Calculated properties

amorphous InGaZnO4, In atom (bonded to 5 O; 2.22 Å from the defect) at an O vacancy (charge +2; the missing O was bonded to 1 In and 3 Zn; nearest metals Zn at 2.0 Å, In at 2.2 Å, Zn at 2.4 Å, Zn at 2.7 Å and Zn at 3.3 Å) by HSE06 on r2SCAN geometries (remark: such values missed their lab check, which had only other elements; a learned potential made the glass; includes a lasting rearrangement of the glass) -> quadrupole coupling C_Q of ¹¹⁵In 321 MHz